DFT results

low-density amorphous InGaZnO4 (5.53 g/cm³), random O atom, pristine
functional: r2SCAN with half a core hole
remark: such values missed their lab check; a learned potential made the glass
dispersion (1 s.d.) of oxygen K-edge X-ray absorption centroids across 32 sites: 0.24 eV
O K-edge XAS centroid (528–548 eV, 1 eV broadening, calibrated to the measured ZnO peak), averaged over the 4 sites bonded to 2 In and 1 Ga: 538.77 eV
center of gravity of the O K-edge absorption from 528 to 548 eV (mean of the 3 sites coordinated to 2 In, 1 Ga and 1 Zn, with 1 eV broadening, energy scale calibrated to the measured ZnO peak): 538.70 eV
O K-edge XAS centroid (528–548 eV, 1 eV broadening, calibrated to the measured ZnO peak), averaged over the 3 sites bonded to 2 In and 2 Zn: 538.53 eV
center of gravity of the O K-edge absorption from 528 to 548 eV (mean of the 8 sites coordinated to 1 In, 1 Ga and 1 Zn, with 1 eV broadening, energy scale calibrated to the measured ZnO peak): 538.87 eV
center of gravity of the O K-edge absorption from 528 to 548 eV (mean of the 3 sites coordinated to 1 In, 1 Ga and 2 Zn, with 1 eV broadening, energy scale calibrated to the measured ZnO peak): 539.01 eV